{"compound": "Hf3Ti2Zn", "space_group": "Cmmm", "method": "r2SCAN meta-GGA", "mean Bader basin volume (Hf) [Å³]": 21.0, "mean Bader basin volume (Ti) [Å³]": 15.5, "mean Bader basin volume (Zn) [Å³]": 21.6}
{"compound": "Co3GaGe2", "space_group": "P6/mmm", "method": "r2SCAN meta-GGA", "electrons per atom (filled shells, Ge 4s)": 1.4, "band centre from the Fermi level (filled shells, Ge 4s) [eV]": -9.34, "electrons per atom (filled shells, Ge 4p)": 2.8, "band centre from the Fermi level (filled shells, Ge 4p) [eV]": -4.25}
{"compound": "Ce4AmN5", "space_group": "I4/mmm", "method": "r2SCAN meta-GGA", "absorption of a small sphere in water (400 to 700 nm) [μm²/μm³]": 12, "absorption of a small sphere in water (700 to 1350 nm) [μm²/μm³]": 12}
{"compound": "Ti2Se", "space_group": "Pnma", "method": "r2SCAN meta-GGA", "shear modulus [GPa]": 75.4, "Young's modulus [GPa]": 191, "Poisson ratio": 0.27, "density [g/cm³]": 5.96, "hydrostatic bulk modulus [GPa]": 136, "universal anisotropy index": 0.17}